Computed values

| Crystal | Space group | System | Method | Remark | Result |
|---|---|---|---|---|---|
| ScYN₂ | P4/mmm, tetragonal | neutral Scᵢ defect, 32-atom supercell, elemental reference states | DFT-LDA | doubtful: it includes the strain energy of another functional's geometry | formation energy 3.77 eV |
| Mo₃B₂ | P4/mbm, tetragonal | (100) facet, 12.0 Å thick | DFT-LDA | doubtful: it includes the strain energy of another functional's geometry | surface energy 3.56 J/m² |
| Li2BrI | P3m1 | neutral Li vacancy (next to 3 Br and 1 I), 36-atom cell, from the pure elements | DFT (PBEsol) | - | formation energy 3.81 eV |
| 1T'-TaTe₂ | - | - | DFT (PBE) | - | density of states within about 0.4 eV of the Fermi level 0.362 states/eV per atom |
| Mg₂SiGeO₆ | Cm, monoclinic | - | SevenNet-0 (machine-learned potential) | - | volume 10.9 Å³ per atom |
| TiSnTe4 | Imma | (110) surface, 11.4 Å film | DFT (PBE) | - | computed band gap 0.00 eV |
| HfZr₃O₈ | Pmm2, orthorhombic | vanadium on the Zr site (site 2 of 2), 1/6 substitution | DFT (PBE) | - | net spin moment of the cell 1 μB; largest spin moment on one atom 0.721 μB |
| zinc-blende SiGe | F-43m | - | revPBE | - | volume 22.9 Å³ per atom |